Simulation summary

At the DD-PBE0 on HSE06 geometries level, the Oᵢ-Nb_Hf associate in monoclinic HfO₂ (P2₁/c, No. 14) (charge 0, spin 1/2, about C1 symmetry, nucleus: Hf with 8 O at 2.06 to 2.34 Å, 2.11 Å from the atom with the most spin) (remark: this charge is never the stable one) shows a Voronoi spin population of the atom of -0.015 electrons.

According to PBEsol on HSE06 geometries, Cu on Si's site in 3C-SiC (F-43m) (3C polytype, charge -1, spin 1, about C3v symmetry, nucleus: Si with 4 C at 1.82 to 1.90 Å, 3.03 Å from the atom with the most spin, mean of 3 alike) has a Voronoi spin population of the atom of 0.010 electrons.

According to DD-PBE0 on HSE06 geometries, As_In in InP (charge +1, spin 1/2, about Td symmetry, nucleus: In with 4 P at 2.55 to 2.61 Å, 2.61 Å from the atom with the most spin, mean of 12 alike) has a Voronoi spin population of the atom of 0.006 electrons.

According to r2SCAN on HSE06 geometries, the La_Hf-Al_Zr associate in HfZrO₄ (Pc, No. 7) (polar orthorhombic phase, Hf and Zr in alternate (001) planes, charge -1, spin 1/2, about C1 symmetry, nucleus: La with 8 O at 2.32 to 2.77 Å, part of the defect, 2.49 Å from the atom with the most spin) (remark: this charge is never the stable one) has a Voronoi spin population of the atom of 0.013 electrons.

At the r2SCAN on HSE06 geometries level, Ga_P in GaP (charge 0, spin 1, about C3v symmetry, nucleus: Ga with 4 P at 2.35 to 2.36 Å, 6.05 Å from the atom with the most spin, mean of 3 alike) (remark: the ground state is unsure) shows a Voronoi spin population of the atom of 0.010 electrons.

According to PBEsol on HSE06 geometries, Mn_Ga in GaAs (charge 0, spin 2, about C3v symmetry, nucleus: Ga with 4 As at 2.45 to 2.46 Å, 4.0 Å from the atom with the most spin, mean of 3 alike) has a Voronoi spin population of the atom of 0.006 electrons.

According to HSE06, Si on Al's site next to a vacancy of Al in wurtzite AlN (P63mc) (charge 0, spin 1, about C1 symmetry, nucleus: Si with 4 N at 1.69 to 1.80 Å, part of the defect, 5.01 Å from the atom with the most spin) has a Voronoi spin population of the atom of 0.000 electrons.

At the HSE06 level, Mn on Ge's site in diamond-cubic Ge (Fd-3m) (at the measured lattice, charge -1, spin 2, about Cs symmetry, nucleus: Ge with 4 Ge at 2.43 to 2.46 Å, 4.02 Å from the atom with the most spin, mean of 2 alike) shows a Voronoi spin population of the atom of 0.010 electrons, an atomic s spin population ρs (PAW sphere) of 0.003 electrons and an integrated p spin density inside the atomic PAW sphere of 0.003 electrons.

At the HSE06 level, the La_Zr-La_Zr associate in zircon (ZrSiO₄) (charge -1, spin 1/2, about Cs symmetry, nucleus: Si with 4 O at 1.60 to 1.62 Å, 1.62 Å from the atom with the most spin) shows a Voronoi spin population of the atom of -0.015 electrons, an atomic s spin population ρs (PAW sphere) of -0.003 electrons, an integrated p spin density inside the atomic PAW sphere of -0.008 electrons and a d-orbital spin population in the atom's PAW sphere of -0.004 electrons.

According to r2SCAN on HSE06 geometries, the Mg_Ga-Hf_Ga associate in monoclinic Ga₂O₃ (charge +1, spin 1/2, on the Ga site with 6 O at a mean 2.00 Å and the Ga site with 6 O at a mean 2.00 Å, about C1 symmetry, nucleus: Hf with 6 O at 1.97 to 2.18 Å, part of the defect, 4.8 Å from the atom with the most spin) has a Voronoi spin population of the atom of 0.000 electrons.

At the HSE06 level, Cd_C in diamond (C) (charge -1, spin 1/2, about C3v symmetry, nucleus: Cd with 12 C at 1.90 to 2.60 Å, part of the defect, 1.94 Å from the atom with the most spin) shows a Voronoi spin population of the atom of 0.118 electrons, an atomic s spin population ρs (PAW sphere) of -0.009 electrons, an integrated p spin density inside the atomic PAW sphere of 0.123 electrons, a d-orbital spin population in the atom's PAW sphere of 0.076 electrons and a f-projected spin magnetization within the atom's PAW sphere of 0.009 electrons.

At the PBEsol on HSE06 geometries level, Re_Al in alpha-Al₂O₃ (R3̄c, No. 167) (charge +1, spin 3/2, about C3 symmetry, nucleus: Re with 6 O at 1.98 to 2.02 Å, part of the defect and with the most spin) shows a Voronoi spin population of the atom of 2.121 electrons.

At the HSE06 level, the Hf_La-F_O associate in hexagonal La₂O₃ (P3̄m1, No. 164) (charge -1, spin 1/2, on the O site with 6 La at a mean 2.73 Å, about C1 symmetry, nucleus: Hf with 5 O at 2.04 to 2.13 Å, part of the defect, 4.2 Å from the atom with the most spin) (remark: the cell is far too small for this state) shows a Voronoi spin population of the atom of 0.000 electrons, an integrated p spin density inside the atomic PAW sphere of 0.001 electrons and a d-orbital spin population in the atom's PAW sphere of -0.003 electrons.

According to PBEsol on HSE06 geometries, Au_Ti in tetragonal SrTiO₃ (I4/mcm, No. 140) (charge -2, spin 1/2, about C1 symmetry, nucleus: Au with 6 O at 2.09 to 2.33 Å, part of the defect and with the most spin) (remark: this charge is never the stable one; some of the distortion may be the host's own) has a Voronoi spin population of the atom of 0.471 electrons.

At the DD-PBE0 on HSE06 geometries level, the Si_N-Mg_Si associate in beta-Si₃N₄ (charge -2, spin 1/2, on the N site with 3 Si at a mean 1.74 Å, about Cs symmetry, nucleus: Si with 2 Si at 2.21 Å and 1 Mg at 2.46 Å, part of the defect and with the most spin) shows a Voronoi spin population of the atom of 0.473 electrons.

According to DD-PBE0 on HSE06 geometries, La on Zr's site next to a vacancy of O in monoclinic ZrO2 (P21/c) (charge 0, spin 1/2, on the O site with 3 Zr at a mean 2.09 Å, about C1 symmetry, nucleus: Zr with 6 O at 2.07 to 2.17 Å, 3.6 Å from the atom with the most spin) has a Voronoi spin population of the atom of 0.242 electrons.

According to HSE06, W on Ga's site in InGaZnO4 (P2/m) (Ga and Zn ordered in rows, charge +2, spin 1/2, about Cs symmetry, nucleus: W with 5 O at 1.84 to 2.11 Å, part of the defect and with the most spin) (remark: sensitive to the k-mesh) has a Voronoi spin population of the atom of 0.721 electrons, an atomic s spin population ρs (PAW sphere) of 0.050 electrons, an integrated p spin density inside the atomic PAW sphere of 0.002 electrons, a d-orbital spin population in the atom's PAW sphere of 0.700 electrons and a f-projected spin magnetization within the atom's PAW sphere of 0.001 electrons.

According to HSE06, Pt_Si in zinc-blende SiGe (an ordered alloy, charge +1, spin 1/2, about C3v symmetry, nucleus: Pt with 4 Ge at 2.42 to 2.43 Å, part of the defect and with the most spin) (remark: sensitive to the k-mesh) has a Voronoi spin population of the atom of 0.220 electrons, an atomic s spin population ρs (PAW sphere) of -0.001 electrons, an integrated p spin density inside the atomic PAW sphere of 0.024 electrons and a d-orbital spin population in the atom's PAW sphere of 0.073 electrons.

According to r2SCAN on HSE06 geometries, the Coᵢ-Zn_Si associate in Si (charge 0, spin 1/2, about Cs symmetry, nucleus: Si with 4 Si at 2.34 to 2.36 Å, 4.8 Å from the atom with the most spin) (remark: the ground state is unsure; may be spin-contaminated) has a Voronoi spin population of the atom of -0.032 electrons.

According to PBEsol on HSE06 geometries, the Fᵢ-B_Ga associate in GaN (charge 0, spin 1/2, about Cs symmetry, nucleus: F with 1 B at 1.38 Å, part of the defect, 2.0 Å from the atom with the most spin) has a Voronoi spin population of the atom of 0.068 electrons.

According to PBEsol on HSE06 geometries, the Zn_Sn-Zn_Sn associate in rutile SnO₂ (charge -3, spin 1/2, about Cs symmetry, nucleus: Sn with 6 O at 2.02 to 2.09 Å, 4.84 Å from the atom with the most spin, mean of 2 alike) (remark: a mean over unlike nuclei or directions; another electronic state than HSE06's) has a Voronoi spin population of the atom of 0.000 electrons.

At the DD-PBE0 on HSE06 geometries level, the Si_Ge-F_O associate in α-quartz GeO₂ (P3₁21, No. 152) (charge 0, spin 1/2, about C1 symmetry, nucleus: Si with 1 F at 1.60 Å and 3 O at 1.60 to 1.62 Å, part of the defect, 3.58 Å from the atom with the most spin) (remark: this charge is never the stable one) shows a Voronoi spin population of the atom of 0.001 electrons.